First-principles data

According to r2SCAN+DMFT at 600 K with a fixed double counting, paramagnetic, Fe2Pt (I4/mmm, #139) (double counting: fixed, kelvin: 600) has a paramagnet's gap by DMFT of 0.0 eV. At the r2SCAN+DMFT at 600 K with a fixed double counting, paramagnetic level, Co2ZrGe (Fm-3m, #225) (double counting: fixed, kelvin: 600) shows a paramagnet's gap by DMFT of 0.0 eV. According to r2SCAN+DMFT at 600 K with a fixed double counting, paramagnetic, Fe2Co3Al (P-3m1, #164) (double counting: fixed, kelvin: 600) has a paramagnet's gap by DMFT of 0.0 eV, a paramagnet's largest lasting local moment along one axis by DMFT of 2.49 μB and a largest instantaneous local moment along one axis by DMFT of 2.73 μB. At the PBEsol+DMFT at 600 K, paramagnetic level, Rb2NaRuBr6 (P21/c, #14) (double counting: following, kelvin: 600) shows a paramagnet's gap by DMFT of 0.4 eV, a paramagnet's largest lasting local moment along one axis by DMFT of 0.90 μB and a largest instantaneous local moment along one axis by DMFT of 1.47 μB. According to r2SCAN+DMFT at 600 K with a fixed double counting, paramagnetic, Ni4Rh (I4/m, #87) (double counting: fixed, kelvin: 600) has a paramagnet's gap by DMFT of 0.0 eV. At the PBEsol+DMFT at 600 K with a fixed double counting, paramagnetic level, Mn4Sc3HfTi8O24 (R3, #146) (double counting: fixed, kelvin: 600) shows a paramagnet's gap by DMFT of 0.0 eV, a paramagnet's largest lasting local moment along one axis by DMFT of 4.76 μB and a largest instantaneous local moment along one axis by DMFT of 4.79 μB. According to r2SCAN+DMFT at 600 K with a fixed double counting, paramagnetic, YMnB2 (Pnma, #62) (double counting: fixed, kelvin: 600) has a paramagnet's gap by DMFT of 0.0 eV and a largest instantaneous local moment along one axis by DMFT of 2.27 μB. According to r2SCAN+DMFT at 600 K, paramagnetic, Na9Ir8O24 (P-1, #2) (double counting: following, kelvin: 600) has a paramagnet's gap by DMFT of 0.0 eV and a mass enhancement by DMFT of 1.38. At the r2SCAN+DMFT at 600 K with a fixed double counting, paramagnetic level, Co12Zn3InN3 (R-3m, #166) (double counting: fixed, kelvin: 600) shows a paramagnet's gap by DMFT of 0.0 eV. According to r2SCAN+DMFT at 600 K with a fixed double counting, paramagnetic, MnFeCoSi (F-43m) (double counting: fixed, kelvin: 600) has a paramagnet's gap by DMFT of 0.0 eV, a paramagnet's largest lasting local moment along one axis by DMFT of 2.97 μB and a largest instantaneous local moment along one axis by DMFT of 3.24 μB. At the r2SCAN+DMFT at 600 K with a fixed double counting, paramagnetic level, Fe18CoGa4Te4 (P4/mmm, #123) (double counting: fixed, kelvin: 600) shows a paramagnet's gap by DMFT of 0.0 eV, a paramagnet's largest lasting local moment along one axis by DMFT of 2.03 μB and a largest instantaneous local moment along one axis by DMFT of 2.46 μB. At the r2SCAN+DMFT at 600 K with a fixed double counting, paramagnetic level, Co2Zn (P21/m, #11) (double counting: fixed, kelvin: 600) shows a paramagnet's gap by DMFT of 0.0 eV.